Computed values

[WC] ScSF (P4/nmm, No. 129): CBM effective mass = 0.47 mₑ
[r2SCAN] HfVNi2Ge2 (hafnium vanadium nickel germanide) (Pmm2, No. 25), 1 + 1 superlattice: magnetic moment = 0.3 μB/atom
[SCAN+rVV10] ZrNbC (zirconium niobium carbide) (P3m1, No. 156), 3 + 3 superlattice: E_form = -0.6 eV per atom
[r2SCAN] intermetallic ZrSn (Cmcm, No. 63): average DOS within approximately ±0.4 eV of the Fermi level = 0.452 states/eV per atom
[r2SCAN] ordered Cs0.5Rb0.5BrCl2 (R-3m, No. 166), 1 + 1 superlattice: E_form = -1.3 eV per atom
[r2SCAN] NaCl-type MgSe: unit-cell parameter a = 5.472 Å, density ρ = 4.186 g/cm³, average nearest-neighbor distance ⟨d_NN⟩ = 2.736 Å, mean nearest-neighbour (NN) distance of magnesium for a coordination number of 6 = 2.736 Å [experiment: a = 5.45 Å (rock-salt, 298 K), density 4.21 g/cm³ (rock salt)]
[SCAN] CuSbTe2 (R-3m): calculated band gap = 0.5 eV
[PET-OMAD-S (machine-learned potential)] PdRu (P-6m2), 1 + 1 superlattice: volume per atom = 14 Å³/atom
[r2SCAN] ZrTiMn2Co2 (P-4m2), 2 + 2 superlattice (remark: doubtful): average DOS within approximately ±0.4 eV of the Fermi level = 0.761 states/eV per atom, spin polarisation near the Fermi level = -27.18 %, G_Hill = 69.39 GPa, aggregate Young's modulus Y (VRH) = 172.9 GPa, maximum local spin moment = 3.027 μ_B, isotropic Poisson ratio (VRH) = 0.246
[r2SCAN] SnS2 (tin sulfide) (Fd-3m, No. 227): volume per atom = 24 Å³/atom
[MS-PBEl] TaAs (tantalum arsenide) (Pnma, No. 62): volume per atom = 17 Å³/atom
[SevenNet-l3i5 (machine-learned potential)] intermetallic MnRhCoAl (F-43m, No. 216): bulk modulus B_0 = 169 GPa
[PBEsol] MgZn3Hg2S2Se4 (Cm, No. 8): CBM effective mass = 0.07 mₑ
[PBEsol] Ge2SnPbC2 (Imm2, No. 44), 1 + 1 superlattice (remark: doubtful: the cells may differ in a second way, such as a distortion that only some of them made, so their differences needn't come from the stated change): mean nearest-neighbour (NN) distance of lead for a coordination number of 2 = 2.398 Å
[WC] Y3CdN (P4/mmm) (remark: doubtful: it includes the strain energy of another functional's geometry): E_form = -0.9 eV per atom
[HSE03] intermetallic MnCuCo4Sn2 (P4/mmm, No. 123), 2 + 2 superlattice (remark: doubtful: it relaxed to a cell whose proportions differ from the given one's by over 8%): volume per atom = 15 Å³/atom
[r2SCAN] Sc6SiGeS4 (Pmmm), 1 + 1 superlattice: average DOS within approximately ±0.4 eV of the Fermi level = 0.307 states/eV per atom
[SCAN] SrAu2Sn2 (P4/nmm) (remark: doubtful: it includes the strain energy of another functional's geometry): E_form = -0.7 eV per atom
[BEEF-vdW] InCrFCl2 (P4/mmm, No. 123): magnetic moment = 0.8 μB/atom
[r2SCAN] intermetallic Nb2NiRu (Pmma, No. 51), 4 + 4 superlattice: density ρ = 9.624 g/cm³, average nearest-neighbor distance ⟨d_NN⟩ = 2.665 Å, unit-cell parameter a = 4.043 Å, lattice parameter b = 3.616 Å, c = 16.31 Å, mean nearest-neighbour (NN) distance of ruthenium for a coordination number of 14 = 2.933 Å
[Stillinger-Weber (force field)] Hg5ZnSeSTe4 (P3m1, No. 156), 2 + 2 superlattice: volume per atom = 30 Å³/atom
[LDA] Ca2SnPbAsP (P4mm), 1 + 1 superlattice: average DOS within approximately ±0.4 eV of the Fermi level = 0.246 states/eV per atom, G_Hill = 28.93 GPa, aggregate Young's modulus Y (VRH) = 72.70 GPa, elastic constant C11 = 87.47 GPa, elastic constant C12 = 53.79 GPa, elastic constant C13 = 16.84 GPa
[PBEsol] intermetallic Ti2FeIr (Fm-3m, No. 225): magnetic moment = 0.2 μB/atom
[r2SCAN] A15 Mo3Ir: volume per atom = 15 Å³/atom